Calculated properties

We ran PBEsol on Heusler FeCo2In (Fm-3m) and found that its formation energy from the elements is 0.07 eV/atom.

We ran HSE06 on RuTa2 (C2/m) (-1.2% uniaxial deformation along [100]) and found that its density of states N(E) averaged over approximately E_F ± 0.2 eV is 0.503 states/eV per atom, its strain energy is 1.891 meV per atom and its σ (uniaxial, tension positive) is -2.900 GPa.